Computed values

| crystal | symmetry | case | method | remark | result |
|---|---|---|---|---|---|
| SiTe2 | P21/c | sheet, 2 layers | mTASK | - | ionization energy 5.34 eV |
| NbPd(1 1 0) surface | P4/mmm | film 5.9 angstroms in thickness | r²SCAN+rVV10 | - | average DOS within approximately ±0.2 eV of the Fermi level 0.843 states/eV per atom |
| BiGaO3 | R-3 | - | optPBE-vdW | - | directionally averaged hole effective mass (harmonic mean) 1.861 m0 |
| 1T-stannic selenide | P$\bar{3}$m1 | Te on the Se site (Te$_{Se}$), 1/18 substitution | vdW-DF | doubtful: it includes the strain energy of another functional's geometry | substitutional energy 0.43 eV |
| HfUN$_2$ | P4/mmm | - | GGA-PBEsol | - | volume per atom 12.6 Å³ per atom |
| NbW(0 1 0) surface | Amm2 | film 9.6 angstroms in thickness | r²SCAN | - | surface energy per unit area 3.40 J/m² |
| V$_2$CoNiSi$_2$(11$\bar{2}$0) surface | R$\bar{3}$m | film 5.7 angstroms in thickness | GGA-PBEsol | - | calculated bandgap 0.00 eV |
| VMnFeAl | F$\bar{4}$3m | - | r²SCAN | doubtful | average DOS within approximately ±0.4 eV of the Fermi level 0.587 states/eV per atom; spin polarization P close to the Fermi level -87.88 %; maximum local spin moment 1.465 μ_B |
| Rb$_2$NiBr$_5$ | I4mm | Ba on the Rb site (Ba$_{Rb}$), 1/8 substitution | B1WC | doubtful | calculated maximum bandgap in the neighbourhood of the Fermi energy 0.716 eV; calculated energy of the lowest unoccupied state relative to the highest occupied state 0.716 eV |
| In$_6$GaAs$_7$ | Cm | Sn on the In site (Sn$_{In}$) (site 6 of 6), 1/18 substitution | HSE | doubtful | substitutional energy 1.20 eV |
| La$_2$Cu$_2$O$_5$ | P4$_2$/m | Ba on the La site (Ba$_{La}$), 1/8 substitution | r²SCAN | - | a 6.700 angstrom; c-axis length 5.534 angstrom; mean dopant-site bond length (CN = 8) 2.688 angstrom; volumetric strain based on volume per atom 1.633 % |
| MgPbS$_2$ | C2/m | - | WC | - | electron band mass 0.29 m0 |
| TiW$_4$(1 1 0) surface | I4/m | film 19.9 angstroms in thickness | HSE | doubtful: it includes the strain energy of another functional's geometry | surface energy per unit area 4.15 J/m² |
| In$_2$HfSiO$_7$ | Cm | - | rSCAN | - | calculated bandgap 3.33 eV |
| Cr$_2$InTe$_4$ | I4$_1$/amd | Sn on the Cr site (Sn$_{Cr}$), 1/8 substitution | GGA-PBEsol | - | average DOS within approximately ±0.4 eV of the Fermi level 0.372 states/eV per atom; spin polarization P close to the Fermi level 29.52 %; net magnetic moment of the simulation cell (spin only) 21.83 μ_B; maximum local spin moment 3.284 μ_B |
| Y$_2$FeC$_2$ | C2/m | - | r²SCAN | doubtful | lowest zone-centre optic mode frequency (negative when imaginary) 125.7 cm^-1 |